{"compound": "δ-HfN", "method": "RPBE//rev-vdW-DF2", "remark": "not checked against measurements", "Δ_fH at T = 298 K, harmonic, referenced to Hf(s) + N₂(g) at p(N₂) = 1 bar [eV per atom]": -1.462}
{"compound": "AlI3", "space_group": "P21/c", "method": "optB88-vdW//rev-vdW-DF2", "remark": "not checked against measurements", "Δ_fH at T = 298 K, harmonic, referenced to Al(s) + I2(g) at p(I2) = 1 bar [eV per atom]": -1.026}
{"compound": "Magnéli phase V₄O₇", "method": "RPBE//rev-vdW-DF2", "remark": "not checked against measurements; open d shells are described poorly without a U", "Δ_fH at T = 298 K, harmonic, referenced to V(s) + O₂(g) at p(O₂) = 1 bar [eV per atom]": -2.161}
{"compound": "RhF₅", "space_group": "P2₁/c, #14", "method": "rev-vdW-DF2", "remark": "not checked against measurements; open d shells are described poorly without a U", "Δ_fH at T = 298 K, harmonic, referenced to Rh(s) + F₂(g) at p(F₂) = 1 bar [eV per atom]": -1.395}
{"compound": "IrF₄", "space_group": "Fdd2, #43", "method": "r2SCAN+rVV10//rev-vdW-DF2", "remark": "not checked against measurements; open d shells are described poorly without a U", "Δ_fH at T = 298 K, harmonic, referenced to Ir(s) + F₂(g) at p(F₂) = 1 bar [eV per atom]": -1.577}
{"compound": "boron carbide (B₁₃C₂)", "method": "RPBE//rev-vdW-DF2", "remark": "not checked against measurements", "heat of formation at 298 K from harmonic phonons [eV per atom]": -0.081}
{"compound": "MoO2I2", "space_group": "C2/c", "method": "rev-vdW-DF2", "remark": "not checked against measurements; has imaginary modes; its phonons are doubtful", "harmonic-phonon ΔH_f at 298 K relative to Mo(s), O₂(g) at 1 bar and I2(g) at 1 bar [eV per atom]": -1.352}
{"compound": "γ-Zn₁₁Rh₂", "method": "r2SCAN+rVV10//rev-vdW-DF2", "remark": "not checked against measurements", "heat of formation at 298 K from harmonic phonons [eV per atom]": -0.273}
{"compound": "Al₅W", "space_group": "P6₃22, #182", "method": "rev-vdW-DF2", "heat of formation at 298 K from harmonic phonons [eV per atom]": -0.149}
{"compound": "RuBr3", "space_group": "P63/mcm", "method": "optB88-vdW//rev-vdW-DF2", "remark": "not checked against measurements; has imaginary modes; open d shells are described poorly without a U", "Δ_fH at T = 298 K, harmonic, referenced to Ru(s) + Br₂(g) at p(Br₂) = 1 bar [eV per atom]": -0.583}
{"compound": "Zn₁₃Rh", "space_group": "C2/m, #12", "method": "optB88-vdW//rev-vdW-DF2", "remark": "not checked against measurements", "heat of formation at 298 K from harmonic phonons [eV per atom]": -0.119}
{"compound": "MoBr₄", "space_group": "C2/m, #12", "method": "optB88-vdW//rev-vdW-DF2", "remark": "not checked against measurements; open d shells are described poorly without a U", "Δ_fH at T = 298 K, harmonic, referenced to Mo(s) + Br₂(g) at p(Br₂) = 1 bar [eV per atom]": -0.837}
{"compound": "Ni₃Si", "space_group": "Pm-3m, #221", "method": "RPBE//rev-vdW-DF2", "heat of formation at 298 K from harmonic phonons [eV per atom]": -0.431}
{"compound": "Al₁₂W", "space_group": "Im-3, #204", "method": "r2SCAN+rVV10//rev-vdW-DF2", "heat of formation at 298 K from harmonic phonons [eV per atom]": -0.063}
{"compound": "Al₃Ni₅", "space_group": "Cmmm, #65", "method": "RPBE//rev-vdW-DF2", "heat of formation at 298 K from harmonic phonons [eV per atom]": -0.543}
{"compound": "MnP-type PdSi", "space_group": "Pnma", "method": "RPBE//rev-vdW-DF2", "remark": "counts from a falsely ferromagnetic state of an element", "heat of formation at 298 K from harmonic phonons [eV per atom]": -0.510}